According to PBEsol, orthorhombic Co₃Ga₂Ge (Cmmm, #65) has an a-axis lattice constant of 4.032 Å, a lattice parameter b of 12.12 Å and a lattice constant c of 2.847 Å. According to r2SCAN, orthorhombic YPt₅Ga₂ (Fmmm, #69) has an a-axis lattice constant of 5.817 Å, a lattice parameter b of 5.815 Å, a lattice constant c of 15.13 Å, a density of 15.62 g/cm3, a mean nearest-neighbor separation of 2.672 Å and an average distance from Ga to its 12 nearest neighbors of 2.722 Å. At the PBEsol level, substitutional copper on the nickel site (site 3 of 4) in rhombohedral Fe₃CoNi₄ (R3m, #160) (6.25% Cu) shows an a-axis lattice constant of 2.455 Å, a lattice constant c of 48.53 Å, a mean dopant–neighbour distance over the 12 closest atoms of 2.469 Å and a volume change per atom of 0.088 %. At the r2SCAN level, substitutional vanadium on the silicon site in Zn₂SiO₄ phase II (1 in 4) shows an a-axis lattice constant of 7.031 Å, a lattice constant c of 6.551 Å, a mean dopant–neighbour distance over the 4 closest atoms of 1.792 Å and a volume change per atom of 2.233 %. At the r2SCAN level, rhombohedral Y2Fe17N3 (R-3m) shows an a-axis lattice constant of 8.686 Å and a lattice constant c of 12.60 Å. At the r2SCAN+D3(BJ) level, monoclinic ordered InTe₀.₂₅Se₀.₅S₀.₂₅ (Pm, #6) shows an a-axis lattice constant of 7.003 Å, a lattice parameter b of 4.063 Å, a lattice constant c of 8.949 Å, a density of 5.252 g/cm3, a mean nearest-neighbor separation of 2.627 Å and an interaxial angle β in the conventional cell of 105.3 deg. According to r2SCAN, rhombohedral KTiS₂ (R3m, #160) has an a-axis lattice constant of 3.587 Å and a lattice constant c of 22.16 Å. According to r2SCAN, substitutional antimony on the germanium site in hexagonal Mo₄GaGeC₂ (P6̄m2, #187) (1 in 4) has an a-axis lattice constant of 3.112 Å, a lattice constant c of 12.85 Å, a mean dopant–neighbour distance over the 6 closest atoms of 2.785 Å and a volume change per atom of 1.373 %. According to PBEsol, a (110)-cut slab of ordered LaAs₀.₅Sb₀.₅ (about 9 Å thick ({100} on the underlying cubic axes)) has an a-axis lattice constant of 6.290 Å, a lattice parameter b of 6.293 Å, a mean nearest-neighbor separation of 3.067 Å and a thickness excluding van der Waals radii of 6.525 Å. According to r2SCAN, substitutional aluminum on the magnesium site in tetragonal BaMg₂Si₂ (I4/mmm, #139) (1 in 10) has an a-axis lattice constant of 4.630 Å, a lattice constant c of 10.98 Å, a mean dopant–neighbour distance over the 4 closest atoms of 2.665 Å and a volume change per atom of -1.308 %. At the r2SCAN level, substitutional selenium on the lead site (site 1 of 2) in orthorhombic Pb₃O₄ (Pbam, #55) (1 in 12) (remark: doubtful) shows an a-axis lattice constant of 6.998 Å and a mean dopant–neighbour distance over the 6 closest atoms of 2.275 Å. At the r2SCAN level, orthorhombic Mg₅Rh₂Pt (Pbam, #55) shows an a-axis lattice constant of 5.503 Å, a lattice parameter b of 10.78 Å and a lattice constant c of 4.371 Å. According to r2SCAN, triclinic WSi₅C₅N (P1, #1) (far pair) has an a-axis lattice constant of 6.207 Å, a lattice parameter b of 6.280 Å, a lattice constant c of 6.928 Å and a d_min(N–N) of 4.402 Å. According to r2SCAN+D3(BJ), rhombohedral ordered InSe₀.₇₅S₀.₂₅ (R3m, #160) has an a-axis lattice constant of 3.986 Å and a lattice constant c of 50.12 Å. At the r2SCAN level, a germanium substitutional in Cu (1 in 27) shows an a-axis lattice constant of 3.590 Å, a mean dopant–neighbour distance over the 12 closest atoms of 2.558 Å and a volume change per atom of 1.094 %. According to r2SCAN, YMoN3 (C2/c) has an a-axis lattice constant of 10.93 Å, a lattice parameter b of 9.387 Å, a lattice constant c of 6.200 Å, a density of 5.064 g/cm3, a mean nearest-neighbor separation of 1.915 Å and an interaxial angle β in the conventional cell of 110.7 deg.